First-principles data

Within r2SCAN+U, LiCrO2 [R-3m] is found to have a ΔHf of -2.4 eV/atom.
Within r2SCAN, Al2IrO5 [P-1] is found to have a ΔHf of -2.2 eV/atom.
BiSc3O6 [P21/c] was studied in r2SCAN+rVV10, where its ΔHf equals -3.2 eV/atom.
Within r2SCAN+rVV10, TlSb (thallium antimonide) [P21/c] is found to have a ΔHf of 0.0 eV/atom.
MnFePd2 [P4/mmm] was studied in r2SCAN, where its ΔHf equals -0.3 eV/atom.
Within r2SCAN+rVV10, CuZnCoFeS4 [P-421m] is found to have a ΔHf of -0.6 eV/atom.
GeSb2Po2Te2 [R-3m] was studied in r2SCAN+D4, where its ΔHf equals 0.0 eV/atom.
Ta2WO7 [P2/c] was studied in r2SCAN+rVV10, where its ΔHf equals -2.8 eV/atom.
Cu5InSe4 [P1] was studied in r2SCAN+rVV10, where its ΔHf equals -0.3 eV/atom.
NbCrP3 [P21/m] was studied in r2SCAN+rVV10, where its ΔHf equals -0.7 eV/atom.
Within r2SCAN, CdGa2O2 [P21/c] is found to have a ΔHf of -1.4 eV/atom.
Within r2SCAN+U+rVV10, BiNi3O6 [R3] is found to have a ΔHf of -1.1 eV/atom.